First-principles data

* AlN(10-10), with one OH on each top Al and one H on each top N, Ti atom (bonded to 4 Cl, and to 2 O of the surface) of intact adsorbed TiCl4, coverage 1.08 per nm²: r2SCAN+rVV10 (remark: the surface is metastable, as it has a lower form) shortest bond length Ti-Cl 2.22 Å, longest bond length Ti-Cl 2.40 Å, bond length Ti-O (to the surface) 2.15 Å, height above the adsorbate-free surface's top heavy atom 1.6 Å
* Ge(100)(2×1) with 0.5 ML SH and 0.5 ML H paired on each dimer, with SH confined to one side of the row, Ti atom (in Cl3Ti; bonded to 3 Cl, and to S of the surface) of the adsorbed product of the step S-H* + TiCl4 → S-TiCl3* + HCl, coverage 0.78 per nm²: r2SCAN+rVV10 (remark: the product may have lower forms) shortest bond length Ti-Cl 2.17 Å, longest bond length Ti-Cl 2.21 Å, bond length Ti-S (to the surface) 2.23 Å, height above the adsorbate-free surface's top heavy atom 1.4 Å